DFT results

Cs2LiAgBr3Cl (space group P4mm) by N12 → median energy of the optical transitions 8.251 eV
Mg2TeSe (space group P4/mmm) by HSE06+BSE → median energy of the optical transitions 4.740 eV
Cs2LiAgBr2Cl2 (space group Pmm2) by HSE06 → median energy of the optical transitions 10.43 eV
Ag4Cd2SiGeS8 (space group Pm) by CAM-B3LYP → median energy of the optical transitions 10.02 eV
Ge4SeTe3 (space group Pm) by evGW@r²SCAN (remark: doubtful) → median energy of the optical transitions 1.286 eV
BaSrSn2F12 (space group R-3m) by r2SCAN → median energy of the optical transitions 14.14 eV
Mg2Ga4SnGeN8 (space group Amm2) by r2SCAN → median energy of the optical transitions 7.311 eV, energy of mixing from MgGa2SnN4 and MgGa2GeN4 in the Pmm2 structure 5.219 meV/atom
NaAg3Al2B2S8 (space group C2) by DSH → median energy of the optical transitions 7.809 eV